Calculated properties

At the r²SCAN level, a Ga atom (bonded to 4 O; 2.85 Å from the defect) at interstitial H (charge -1; as H on metal; nearest metals Ga at 1.6 Å, Zn at 1.8 Å, Ga at 2.9 Å, In at 3.0 Å and Ga at 3.2 Å) in a-InGaZnO₄ (remark: such values missed their lab check; a learned potential made the glass; usually not the lowest form at this charge) shows a nuclear quadrupole coupling constant C_Q of ⁷¹Ga of -14.0 MHz and an EFG asymmetry parameter η of 0.54.

At the LAK on r2SCAN geometries level, a Ga atom (bonded to 4 O; 2.51 Å from the defect) at interstitial H (charge +1; as a hydroxyl; nearest metals Zn at 2.5 Å, Ga at 2.5 Å, In at 2.6 Å, In at 2.8 Å and In at 2.9 Å) in amorphous multicomponent oxide with In, Ga and Zn cations in a mole ratio of 3:1:2 (remark: such values missed their lab check; a learned potential made the glass; the sign means little, as η is near 1) shows a nuclear quadrupole coupling constant C_Q of ⁷¹Ga of 8.0 MHz.

According to LAK on r2SCAN geometries, a Ga atom (neighbours O at 1.82, 1.87 and 1.94 Å; H at 1.56 Å; nearest metal Zn at 3.02 Å; 1.56 Å from the defect) at an O vacancy holding two H (charge +2; as one H on metal and a hydroxyl; the missing O was bonded to 3 Ga; nearest metals Ga at 1.8 Å, Ga at 2.4 Å, Ga at 2.8 Å, Ga at 2.9 Å and Ga at 3.1 Å) in amorphous In-Ga-Zn oxide (In:Ga:Zn = 1:4:1) (remark: such values missed their lab check; a learned potential made the glass; the sign means little, as η is near 1) has a nuclear quadrupole coupling constant C_Q of ⁷¹Ga of -25.5 MHz and an EFG asymmetry parameter η of 0.97.

At the r²SCAN level, a Ga atom (neighbours O at 1.82, 1.87, 1.90 and 1.92 Å; nearest metal Ga at 2.80 Å; 2.12 Å from the defect) at an O vacancy (charge +2; the missing O was bonded to 3 Ga; nearest metals Ga at 1.7 Å, Ga at 2.1 Å, Ga at 2.2 Å, Ga at 2.4 Å and Ga at 3.2 Å) in amorphous In-Ga mixed oxide with a molar In-to-Ga ratio of 1:5 (remark: such values missed their lab check; a learned potential made the glass) shows a nuclear quadrupole coupling constant C_Q of ⁷¹Ga of 22.3 MHz and an EFG asymmetry parameter η of 0.84.